Calculated properties

r2SCAN meta-GGA gives the (111) surface of Nd2HgO4 (C2/m) a surface energy γ of 0.70 J m⁻².